Simulation summary

a (001)-oriented monoclinic Ni2Fe surface (C2/m, no. 12) (terminated by Fe over Ni) was studied in r2SCAN meta-GGA, where its work function Φ equals 3.92 eV. Within r2SCAN meta-GGA, a (10-11)-oriented rhombohedral Al8ScY3 surface (R3m, no. 160) (terminated by Al over Y, 3 Al, Y, Al and Sc) is found to have a work function Φ of 3.65 eV. Within r²SCAN+rVV10, the (100) surface of CrNbSe5 (P21/m) (ending in Se over Se and Se) is found to have a work function Φ of 4.93 eV. a (111)-oriented cubic Rh2Y surface (Fd-3m, no. 227) (terminated by a half-occupied layer of Y over Rh) was studied in r2SCAN meta-GGA, where its work function Φ equals 3.56 eV. Within r2SCAN meta-GGA, a (20-1)-oriented monoclinic NbO2 surface (C2/m, no. 12) (terminated by O over Nb and O) is found to have a work function Φ of 2.78 eV. Within r2SCAN meta-GGA, a (100)-oriented monoclinic FePSe surface (P21/c, no. 14) (terminated by Se over Fe) is found to have a work function Φ of 4.88 eV. The (10-11) surface of Ce3TiSb5 (P63/mcm) (ending in CeSb over Sb) was studied in r²SCAN+rVV10, where its work function Φ equals 3.77 eV. Within r²SCAN+rVV10, a (100)-oriented monoclinic In9Ba19N9 surface (C2/m, no. 12) (terminated by 2 Ba over N) is found to have a work function Φ of 2.47 eV. a (001)-oriented orthorhombic CuNiY2 surface (Amm2, no. 38) (terminated by Y over Ni) was studied in r2SCAN meta-GGA, where its work function Φ equals 2.98 eV. a (010)-oriented orthorhombic YGe2 surface (Cmcm, no. 63) (terminated by Y over Ge) was studied in r2SCAN meta-GGA, where its work function Φ equals 2.49 eV. a (010)-oriented orthorhombic CuCaSrSi3 surface (Fmmm, no. 69) (terminated by a half-occupied layer of SrCa over CuSi3) was studied in r2SCAN meta-GGA, where its work function Φ equals 2.12 eV. Within r2SCAN meta-GGA, a (10-10)-oriented C14 Be2Mo surface (P63/mmc, no. 194) (terminated by Mo2Be over Mo2Be) is found to have a work function Φ of 4.10 eV. Within r2SCAN meta-GGA, a (111)-oriented orthorhombic CoFeB surface (Fmmm, no. 69) (terminated by Co over B) is found to have a work function Φ of 4.38 eV. Within r2SCAN meta-GGA, the (10-10) surface of YbZnIn (P63/mmc) (ending in ZnIn over 2 Yb) is found to have a work function Φ of 4.55 eV. Within r2SCAN meta-GGA, a (10-10)-oriented hexagonal Co6HfGe6 surface (P6/mmm, no. 191) (terminated by 2 Ge over 4 Co) is found to have a work function Φ of 4.71 eV. a (10-11)-oriented hexagonal Co7Sm2B3 surface (P6/mmm, no. 191) (terminated by CoB over 3 Co) was studied in r2SCAN meta-GGA, where its work function Φ equals 4.10 eV. a (102)-oriented tetragonal Mg4BaSi3 surface (P4/mmm, no. 123) (terminated by Mg over Si) was studied in r2SCAN meta-GGA, where its work function Φ equals 3.47 eV. Within r2SCAN meta-GGA, a (111)-oriented tetragonal Pt2CoCr surface (P4/mmm, no. 123) (terminated by Pt2CoCr over Pt2CoCr) is found to have a work function Φ of 4.92 eV. a (0001)-oriented trigonal Fe5Ge surface (P-3m1, no. 164) (terminated by Ge over Fe) was studied in r2SCAN meta-GGA, where its work function Φ equals 4.92 eV. Within r2SCAN meta-GGA, a (10-11)-oriented hexagonal SnGa2Au2 surface (P63/mmc, no. 194) (terminated by Au over Ga) is found to have a work function Φ of 4.39 eV. Within r²SCAN+rVV10, the (010) surface of AgGaSe2 (Pmn21) (ending in Se over Ag) is found to have a work function Φ of 5.00 eV. The (100) surface of TiIr (P4/mmm) (ending in Ir over Ti) was studied in r2SCAN meta-GGA, where its work function Φ equals 4.47 eV. Within r2SCAN meta-GGA, a (110)-oriented tetragonal Hg2CuBSe4 surface (I-4, no. 82) (terminated by Se over HgB) is found to have a work function Φ of 4.51 eV. Within r2SCAN meta-GGA, the (101) surface of SrMnRhGe2 (I-4m2) (ending in Sr over Rh and Ge) is found to have a work function Φ of 2.17 eV. Within r2SCAN meta-GGA, a (100)-oriented orthorhombic Nd2Li2Si3 surface (Cmcm, no. 63) (terminated by Nd2Li2Si3 over Nd2Li2Si3) is found to have a work function Φ of 3.57 eV. Within r2SCAN meta-GGA, a (0001)-oriented trigonal Ti3AgS6 surface (P-31c, no. 163) (terminated by Ag over 3 S) is found to have a work function Φ of 3.08 eV. a (100)-oriented fluorite-type NpH2 surface (terminated by 2 H over Np) was studied in r2SCAN meta-GGA, where its work function Φ equals 3.54 eV. a (010)-oriented orthorhombic Ga2Ca5Sb6 surface (Pbam, no. 55) (terminated by Sb over Ga) was studied in r²SCAN+rVV10, where its work function Φ equals 3.67 eV. a (001)-oriented orthorhombic SnLa6P4 surface (Cmcm, no. 63) (terminated by La over P) was studied in r²SCAN+rVV10, where its work function Φ equals 2.61 eV. Within r2SCAN meta-GGA, a (10-10)-oriented delta2-MoN surface (terminated by N over 2 Mo) is found to have a work function Φ of 4.29 eV. Measurements on MoN (phase not stated) find a work function of 5.33 eV (capacitor top electrode material). Within r2SCAN meta-GGA, a (110)-oriented pyrite-type PtN2 surface (terminated by N over Pt (out of Pt2N2) and N) is found to have a work function Φ of 4.57 eV. Within r2SCAN meta-GGA, a (010)-oriented orthorhombic Sc4C5 surface (Pbam, no. 55) (terminated by C over Sc, C and C) is found to have a work function Φ of 3.78 eV.